First-principles data

Task: estimate the the learned potential PET-MAD (at r2SCAN+rVV10's structures) result for HfTiCF2 (P3m1).
Answer: MLIP formation energy -2.413 eV per atom, MLIP energy relative to the mixture or to the other trial 80 meV atom⁻¹ and machine-learned force field (MLFF) pressure in the DFT-optimised unit cell 2.1 GPa

Q: What does the learned potential PET-MAD (at r2SCAN's structures) give for SrRu2Sb2 (I4/mmm, no. 139)?
A: The MLIP formation energy is -0.496 eV per atom, the MLIP energy relative to the mixture or to the other trial is 52 meV atom⁻¹ and the machine-learned force field (MLFF) pressure in the DFT-optimised unit cell is 0.3 GPa.

Task: estimate the the learned potential PET-OMATPES (at r2SCAN's structures) result for YNbCo2Ge4 (Immm, no. 71).
Answer: MLIP formation energy -0.469 eV per atom, MLIP energy relative to the mixture or to the other trial 42 meV atom⁻¹ and machine-learned force field (MLFF) pressure in the DFT-optimised unit cell 0.4 GPa